Calculated properties

reaction MoO2Br2* + SiCl3* → MoO2Br* + SiBrCl3* on Si-terminated hexagonal MoSi2(10-11)
functional: RPBE//rev-vdW-DF2
remark: this method puts whole depositions too far uphill
ΔrE for separately adsorbed species: -0.04 eV

C₂F₅⁻ + CH₃⁺ ion-pair channel of gas-phase CF₃CF₂CH₃ under electron impact, parent molecule: 1,1,1,2,2-pentafluoropropane
functional: PBE0-D3(BJ)//ωB97X-D3(BJ)
remark: not checked against measurements
thermochemical threshold at 0 K: 12.43 eV

gaseous GaMe(nPr), name: methyl(propyl)gallium
functional: ωB97X-D3(BJ)
Hirshfeld partial charge on gallium: 0.29 e
total Hirshfeld charge of the methyl group: -0.16 e
Hirshfeld charge on the propyl ligand: -0.13 e
integrated spin density on the Ga atom (Hirshfeld partitioning): 0.73
methyl Hirshfeld spin population: 0.12
Hirshfeld spin population on the propyl ligand: 0.14

freestanding (001)-oriented nonpolar Pbcn Hf₀.₅Zr₀.₅O₂ thin film with a thickness of 6 cation layers, indexed on a 5.0 × 5.7 × 5.2 Å cell, Hf and Zr in alternate planes, bare
functional: PBEsol on r2SCAN+rVV10 geometries
remark: not checked against measurements
surface energy (mean of both faces): 1.60 J m⁻²
relative energy with the bulk monoclinic (P21/c) phase set to zero: 614.4 meV per cation
ΔE_bulk of the parent phase relative to the m-phase (P21/c): 146.6 meV per cation
absolute difference in E_vac between the top and bottom surfaces: 0.00 eV

reaction RuO(cymene)* → RuO* + cymene* on Ru(10-15), cymene: p-cymene
functional: harmonic transition-state theory on r2SCAN+rVV10//rev-vdW-DF2
remark: the same calculation in rev-vdW-DF2 missed its lab check on barriers; the path may not begin at the reactant's pose
log10 of the site-normalized backward rate constant in s⁻¹ at unit coverages, 300 °C: 7.1

non-crystalline In–Ga–Zn oxide with [In]:[Ga]:[Zn] = 1:1:4, O atom (bonded to 2 In and 1 Ga; 3.36 Å from the defect) at an O vacancy holding one H (charge -1; as H on metal; the missing O was bonded to 4 Zn; nearest metals Zn at 1.5 Å, Zn at 1.7 Å, In at 2.1 Å, Zn at 2.7 Å and Zn at 3.3 Å)
functional: LAK on r2SCAN geometries
remark: such values missed their lab check; a learned potential made the glass; it may ionize in a larger cell; metals trap two of the electrons, and in HSE06 such forms are almost never as stable as charge +1
NQCC C_Q for ¹⁷O: 4.42 MHz

Sn single atom on defective free-standing 1H-MoS₂ monolayer with one missing Mo atom
functional: rev-vdW-DF2 on r2SCAN+rVV10 geometries
remark: the same calculation in r2SCAN+rVV10 missed its lab check
binding strength at the deepest site, measured from the isolated atom (positive if bound): 5.07 eV
relative energy of the permeation transition state (reference: isolated atom): -3.48 eV
energy at the most stable site relative to an adatom on the pristine sheet: -3.87 eV
saddle-point energy for permeation through the sheet, relative to an adatom on the pristine sheet: -2.27 eV

freestanding ZrO₂ membrane with (001) faces and 2 cation layers, derived from the polar oIII polymorph (Pca2_1), polar axis c, with 2 × (O replaced by 2 F) on each face per 27 Å² cell, faces named by its polarization as cut
functional: r2SCAN+rVV10
remark: not checked against measurements; the film left that phase as it relaxed, and what it became depends on the search
excess stress per surface in the direction of the 5.06 Å cell edge (positive values tensile): -0.22 N/m
excess stress per surface transverse to the 5.06 Å cell edge (positive values tensile): -1.35 N/m
magnitude of the excess shear stress per face along the 5.06 Å cell edge: 0.00 N/m

the gas-phase reaction SiMe3(OEt) → SiHMe3 + MeCHO
functional: r2SCAN-D4//PBE0-D3(BJ)
remark: not checked against measurements
single-step barrier height in enthalpy at 298 K: 281.8 kJ/mol

gaseous CrOBr2, name: dibromooxochromium
functional: ωB97M-V//ωB97X-D3(BJ)
remark: spin-contaminated
Br 4p AO contribution to the ionized MO (vertical ionization): 80 %
Cr 3d AO contribution to the ionized MO (vertical ionization): 19 %
r.m.s. radius of the orbital that loses an electron on vertical ionisation: 2.1 Å

fluorine-passivated Si(100)-2×1 surface with a single F on every dimer atom, Hf atom (bonded to 4 Cl, and to F of the surface) of intact adsorbed HfCl4, coverage 0.85 per nm²
functional: r2SCAN+rVV10
remark: at best metastable, as a reacted form is lower
shortest Hf–Cl bond length: 2.29 Å
d_max(Hf–Cl): 2.34 Å
interatomic distance of the Hf-F bond (adsorbate to substrate): 2.49 Å
height z (z = 0 at the top heavy atom of the adsorbate-free surface): 1.6 Å

a-SiC:H (42 at.% H, Si₄₀C₄₄H₆₀), reaction Si-Si + HCl → Si-Cl + H-Si of one molecule with one Si-Si bond, at one 2.49 Å bond picked for a low product, with the attacked Si bonded to 1 H, 2 C and 1 Si, and the leaving Si to 3 C and 1 Si at angles of 98°, 107° and 135° to the bond, in the product
functional: r2SCAN+rVV10
remark: the glass is a bond-switching model
net charge on the attacked Si by Bader partitioning: 2.79 e
Bader effective charge of the departing Si atom: 2.69 e
net Bader charge on the reacting molecule's Cl: -0.78 e
Bader charge q(H) of the transferred atom: -0.68 e